Computed values

compound	symmetry	case	functional	result
NaInSTe	Cc	same cell size and shape as NaGaSTe	DFT-r2SCAN	lowest optical phonon at the zone centre (negative if imaginary) 30.74 cm⁻¹; mean electronic relative permittivity 5.412; long-wavelength refractive index (mean over directions) 2.326
thortveitite-type Sc2Ge2O7	C2/m	+0.75% biaxial strain in the (100) plane	DFT-PBEsol	lowest optical phonon at the zone centre (negative if imaginary) -62.61 cm⁻¹
ZrNiCuSi2	I-4m2	-	DFT-HSE06	lowest optical phonon at the zone centre (negative if imaginary) 164.9 cm⁻¹
SnSi5	I-4m2	at a pressure of 1.5 GPa	DFT-PBEsol	lowest optical phonon at the zone centre (negative if imaginary) 76.92 cm⁻¹; mean lattice thermal conductivity at 300 K 37.45 W/(m K); lattice thermal conductivity across the c axis at 300 K 43.63 W/(m K); mean lattice thermal conductivity at 300 K with a single isotope of each element 40.48 W/(m K)
Ca2Co3Au	R-3m	+2% (10-10) biaxial strain	DFT-r2SCAN	lowest optical phonon at the zone centre (negative if imaginary) 101.9 cm⁻¹
CaLa2Zn	P4/mmm	-	DFT-PBEsol	lowest optical phonon at the zone centre (negative if imaginary) 74.90 cm⁻¹
PtSe2	R-3m	-	HSE06+D3(BJ)	lowest optical phonon at the zone centre (negative if imaginary) 192.1 cm⁻¹
ordered BeTe0.75Se0.25	Amm2	+3% (010) biaxial strain	PET-MAD-S 1.6+D3(BJ) (machine-learned potential)	lowest optical phonon at the zone centre (negative if imaginary) 10.88 cm⁻¹
CuAu-ordered CuAlSe2	P-4m2	-	HSE06+D3	lowest optical phonon at the zone centre (negative if imaginary) 63.54 cm⁻¹
antiperovskite Sr3SnO	Pm-3m	ε = +1.6% along [001], all other strain components zero	PBEsol+D3	lowest optical phonon at the zone centre (negative if imaginary) 83.11 cm⁻¹
Na4LiI5	R-3m	-	DFT-r2SCAN	lowest optical phonon at the zone centre (negative if imaginary) 28.91 cm⁻¹; mean electronic relative permittivity 3.268; long-wavelength refractive index (mean over directions) 1.808; birefringence (extraordinary less ordinary index) -0.003
ZrTa2C	Cmmm	-	DFT-PBEsol	lowest optical phonon at the zone centre (negative if imaginary) 110.9 cm⁻¹
MnFe2ZnN	P4/mmm	+1% (110) biaxial strain	PET-OMat-S (machine-learned potential)	lowest optical phonon at the zone centre (negative if imaginary) 162.6 cm⁻¹
alpha-YC2	-	(001) biaxial strain, ε∥ = +2%, ε⊥ = 0	DFT-PBEsol	lowest optical phonon at the zone centre (negative if imaginary) 305.7 cm⁻¹
SrZrPd2	P4/mmm	-1% (001) biaxial strain	DFT-PBEsol	lowest optical phonon at the zone centre (negative if imaginary) 68.22 cm⁻¹
Na2Bi2O2SSe	P4mm	uniaxially strained by -1.5% along [001]	DFT-r2SCAN	lowest optical phonon at the zone centre (negative if imaginary) -42.09 cm⁻¹; mean electronic relative permittivity 7.286; long-wavelength refractive index (mean over directions) 2.699